Computed values

delafossite CuCrO$_{2}$; r²SCAN+U; shear modulus μ 57 GPa; elastic modulus (E) 155 GPa
Ba$_{2}$ZrTeO$_{6}$ in Fm-3m, wavelength: 589; HSE06 with independent particles, at 589 nm; HSE06 refractive index at 589 nm (for photon energies below the direct gap) 2.30; HSE06 birefringence at 589 nm (if below the direct band gap) 0.000
Hf$_{4}$NbOsBi$_{2}$ in I4/mcm; r2SCAN meta-GGA; density ρ 13.67 g cm⁻³; energy relative to the most stable decomposition products 47 meV atom⁻¹; cohesive energy (E$_{coh}$) 5.88 eV/atom; Fermi-level density of states 0.70 per eV per atom
Na$_{5}$LiAl$_{2}$F$_{12}$ in R3; r²SCAN, for one domain at 0 K; unsigned longitudinal piezoelectric modulus d in the c direction 26.3 pC/N
BeP$_{2}$ in P4$_{1}$2$_{1}$2; HSE06 hybrid DFT; theoretical E$_{g}$^dir 2.18 eV; density ρ 2.41 g cm⁻³; energy relative to the most stable decomposition products 18 meV atom⁻¹; vs experimental value: BeP2 (phase not stated): density = 2.49 g/cm³
MgTi$_{2}$Ta$_{2}$N$_{6}$ in C2; r2SCAN meta-GGA; lowest plasma energy ħω_p over all polarisations 3.58 eV; middle principal plasma frequency normalised by the highest 0.90; planar-surface α$_{s}$ 58 %; T$_{vis}$ (daylight, 200 nm thick film) 2 %; quasi-static Q$_{LSPR}$ (−ε$_{1}$/ε$_{2}$) at 555 nm 0.00; R at 555 nm 26 %
Sc$_{2}$AlB$_{6}$ in P6/mmm; r2SCAN meta-GGA; net spin moment 0.00 μB per atom
Fe$_{5}$Co$_{4}$Al in R3m; r2SCAN meta-GGA; average volume per atom 11.4 A^3/atom